Calculated properties

| Formula | Space group | Functional | D_calc [g cm⁻³] | Energy relative to competing phases [meV atom⁻¹] | Cohesive energy (E_coh) [eV per atom] |
|---|---|---|---|---|---|
| LaGaTeO6 | P312 | DFT (r2SCAN) | 5.96 | -32 | 5.14 |